[PBEsol on r2SCAN geometries] Ti_Ru in a-Ru₅₀Zr₅₀, site-averaged (remark: not checked against measurements; a learned potential made the glass; sites were chosen for an easy hop of the host's atom): barrier to jump into a neighbouring Ru vacancy = 1.28 eV